At the rev-vdW-DF2 level, the reaction Ru(Me-amd)2(CO)* → Ru(Me-amd)2* + CO* on Ru(10-15) (Me-amd: N,N'-dimethylacetamidinate) (remark: an earlier saddle may be higher) shows a Ru-O bond length in the transition state (breaking bond) of 3.29 Å, a transition-state imaginary-mode wavenumber with immobile slab atoms, sign dropped of 57 cm-1, a net Bader charge of the adsorbate at the transition state of -0.90 e and a zero-point energy correction to the forward activation energy of -0.03 eV.